With DFT (PBEsol), we obtain for tetragonal Ni$_{4}$Pt$_{5}$ (I4/mmm) an elastic constant C13 of 210.2 GPa, an elastic constant C33 of 311.5 GPa, an elastic constant C44 of 127.5 GPa, a largest spin moment on one atom of 0.711 μB, a Poisson's ratio (Hill average) of 0.339 and a longitudinal speed of sound in a polycrystal of 4.702 km/s.